compound	system	theory	remark	⁶⁷Zn NMR quadrupolar coupling parameter C_Q [MHz]
a-InGaZnO4 model prepared by cooling at 270 K/ps	Zn atom (bonded to 4 O; 3.73 Å from the defect) at an O vacancy holding one H (charge +1; as H on metal; the missing O was bonded to 2 In and 2 Ga; nearest metals Ga at 1.9 Å, In at 2.2 Å, Ga at 2.6 Å, In at 2.8 Å and In at 3.5 Å)	LAK on r2SCAN geometries	such values missed their lab check; a learned potential made the glass; the sign means little, as η is near 1	13.2